First-principles data

Calculations on W3MoSe5Te3 (P3m1, trigonal) with rev-vdW-DF2 yield a volume per atom of 22.3 Å³ per atom.